DFT results

DFT (r2SCAN) run on Ni1.5Fe1.5Ge (Pm-3m), random-alloy phase finished: mixing energy = 51.9 meV/atom, interaction parameter = 0.277 eV per shared site, net spin moment = 1.05 μB/atom, density = 8.65 g/cm³, volume above Vegard's law = 0.7 %
r²SCAN with HSE06 band edges run on AlBaFO4Sr2 (I4/mcm), K-on-Ba substitution (KBa) (remark: further charges may be stable) finished: emission width at 300 K (electron capture at charge 0) = 0.69 eV
hybrid DFT (HSE06) run on ordered AgTe0.5S1.5 (Cmc2_1), (110) facet, 2 S termination above Ag, from the bulk band edges finished: ionization potential = 5.91 eV
DFT (r2SCAN) run on AgF (P6_3/mmc), (0001) facet, half a layer of F termination above Ag finished: surface energy = 0.58 J/m²
r²SCAN+rVV10 with HSE06 band edges run on AlGaInSb3 (Imm2), Ni-on-Ga substitution (NiGa), at the allowed chemical potentials that minimize its formation energy finished: formation energy with Fermi level in mid gap = 1.69 eV
DFT (r2SCAN) run on AlTaO4 (C2/m), (010) surface, ending in AlTaO4 over AlTaO4 finished: filled surface states above valence top = 0.54 eV, empty surface states below conduction bottom = 0.23 eV, tensile surface stress averaged over directions = 1.4 N/m
DFT (r2SCAN) run on IrAs3 (Im-3), (310) surface, ending in As over 2 As and 2 As, from the bulk band edges finished: electron affinity = 4.10 eV
r²SCAN with HSE06 band edges run on ordered In0.125Al0.875N (Cm), N self-interstitial (N_i), μi fixed by the host's decomposition phases finished: formation energy with Fermi level in mid gap = 4.11 eV